Ti5Al2C3 MAX phase was studied in r2SCAN (remark: without LO-TO splitting), where its top optical phonon equals 673 cm⁻¹.